Computed values

Within r2SCAN+rVV10, MnLaC [P4/nmm, #129] is found to have an exfoliation energy per unit area of 82.9 meV Å⁻².
Within r2SCAN+rVV10, α-SnS is found to have an exfoliation energy per unit area of 31.4 meV Å⁻².
Within r2SCAN+D4, Ir2Ac4Cl [R-3m, #166] is found to have an exfoliation energy per unit area of 60.0 meV Å⁻² and an exfoliation energy without dispersion correction of 31.84 meV Å⁻².
NbTaSe [P4/nmm, #129] was studied in r2SCAN+D4, where its exfoliation energy per unit area equals 26.8 meV Å⁻² and its exfoliation energy without dispersion correction equals 9.72 meV Å⁻².
CrTe3 [P21/c] was studied in r2SCAN+rVV10, where its exfoliation energy per unit area equals 19.9 meV Å⁻².
Within r2SCAN+D4, Ge2Te3 [P-31m] is found to have an exfoliation energy per unit area of 12.6 meV Å⁻².
AlAsO3 [R-3] was studied in r2SCAN+D4, where its exfoliation energy per unit area equals 14.74 meV Å⁻².
PtSeS [P3m1, #156] was studied in r2SCAN+D4, where its exfoliation energy per unit area equals 21.4 meV Å⁻², its single-layer E_vac − E_VBM (E_vac − E_F for a metal) equals 6.273 eV, its net sheet magnetisation of a free-standing layer equals 0 μB per nm², its theoretical offset of the lowest direct gap above the band gap E_g in a free-standing single layer equals 0.12 eV and its theoretical bandgap difference ΔE_g (isolated layer minus bulk crystal) equals 1.41 eV.